DFT results

SiO2 on 4H-SiC(11-20), Si vacancy (charge +2; 6.8 Å into the 4H-SiC from the interface; nearest its centre are C at 0.5 Å, C at 1.6 Å and C at 1.6 Å) in a stack / PBEsol on HSE06 geometries (remark: atoms' shifts narrowly missed their lab check; one small model of the interface; atoms move off their sites) / change in initial-state C 1s binding energy caused by the defect at one atom 0.5 Å from its centre: 4.19 eV / defect-induced ΔE$_{B}$(C 1s) (initial state, averaged over 2 atoms 1.6 Å from the defect center): 1.88 eV / change in initial-state C 1s binding energy caused by the defect at one atom 1.7 Å from its centre: 1.78 eV / initial-state contribution to the defect-induced Si 2p binding-energy shift ΔE$_{B}$, averaged over 5 atoms 3.0 Å from the defect center (algebraically lower of 2 distinct shifts at that distance): 0.83 eV / defect-induced ΔE$_{B}$(Si 2p) (initial state, one atom 3.0 Å from the defect center, higher of 2 distinct values there): 0.87 eV / initial-state contribution to the defect-induced Si 2p binding-energy shift ΔE$_{B}$, averaged over 3 atoms 3.1 Å from the defect center (algebraically lower of 2 distinct shifts at that distance): 0.90 eV
monoclinic-phase HfO$_{2}$(001) capacitor with TaC(001) electrodes, O vacancy (2.1 Å into the monoclinic HfO2(001) from the electrode's outer plane; nearest its centre are Hf at 1.8 Å, Ta at 2.2 Å and Hf at 2.2 Å) in a stack / PBEsol on r²SCAN geometries (remark: atoms' shifts narrowly missed their lab check; one small model of the interface; the stack has a lower, rebuilt form; atoms move off their sites) / initial-state C 1s core-level shift (CLS) in binding energy due to the defect for a single atom at 2.8 Å from its centre (lower in value of 2 inequivalent sites there): 0.13 eV / defect-induced ΔE$_{B}$(C 1s) (initial state, one atom 2.8 Å from the defect center, higher of 2 distinct values there): 0.34 eV / change in initial-state O 1s binding energy caused by the defect at one atom 3.1 Å from its centre: 0.23 eV / change in initial-state C 1s binding energy caused by the defect at one atom 3.2 Å from its centre: 0.10 eV / change in initial-state C 1s binding energy caused by the defect at one atom 3.3 Å from its centre: -0.33 eV / change in initial-state O 1s binding energy caused by the defect at one atom 3.4 Å from its centre: -0.16 eV